Task: estimate the r²SCAN result for a (131)-oriented Mn₂ReB surface (Cmcm, orthorhombic).
Answer: surface energy per unit area 2.86 J m-2

Task: estimate the r²SCAN result for a (011̄5)-oriented SnInCo₃S₂ surface (R3̄m, rhombohedral) (non-spin-polarized).
Answer: surface energy per unit area 1.07 J m-2

Q: What does r²SCAN give for the (10-10) surface of Ba3HfTa2S9 (P63/mmc) (remark: perhaps lowered by a distortion)?
A: The surface energy per unit area is 0.91 J m-2.

Task: estimate the r²SCAN result for a (230)-oriented Al₂MgGeN₄ surface (Pmn2₁, orthorhombic).
Answer: surface energy per unit area 2.14 J m-2